{"formula": "rhombohedral ZnHfO₃", "sg": "R3̄c", "xc": "HSE06 hybrid DFT", "formation energy from the elements [eV atom⁻¹]": -2.80}
{"formula": "rhombohedral Sc₂NiAlO₆", "sg": "R3", "xc": "r2SCAN meta-GGA", "formation energy from the elements [eV atom⁻¹]": -2.96}
{"formula": "hexagonal YCu₃B₂", "sg": "P6/mmm", "xc": "HSE06 hybrid DFT", "formation energy from the elements [eV atom⁻¹]": 0.12}
{"formula": "trigonal Nb₃MoAl₂B₂", "sg": "P3m1", "xc": "RPA@r²SCAN", "formation energy from the elements [eV atom⁻¹]": -0.43}
{"formula": "trigonal Cu₄Ag₃Sn₃", "sg": "P3m1", "xc": "LAK", "remark": "doubtful: it includes the strain energy of another functional's geometry", "formation energy from the elements [eV atom⁻¹]": 0.25}
{"formula": "rhombohedral InGa₄As₃Bi₂", "sg": "R3m", "xc": "MACE-MPA-0 (machine-learned potential)", "formation energy from the elements [eV atom⁻¹]": -0.14}
{"formula": "orthorhombic BaNiSn₂", "sg": "Cmcm", "xc": "DFT-LDA", "formation energy from the elements [eV atom⁻¹]": -0.57}
{"formula": "tetragonal CoNi₂Sn", "sg": "P4/mmm", "xc": "DFT (PBEsol)", "formation energy from the elements [eV atom⁻¹]": -0.10}